Crystal & Space group & System & Method & Result \\
\hline
tetragonal LuCuAs2 & P4/nmm & (100) surface plane, film thickness 5.7 Å & r2SCAN & average nearest-neighbor distance 2.597 Å; film thickness (nucleus to nucleus) 4.392 Å; shortest nearest-neighbor distance 2.363 Å \\
tetragonal W2IrPt & P4/mmm & - & PET-OMat-S (machine-learned potential) & formation energy per atom -0.2 eV atom⁻¹ \\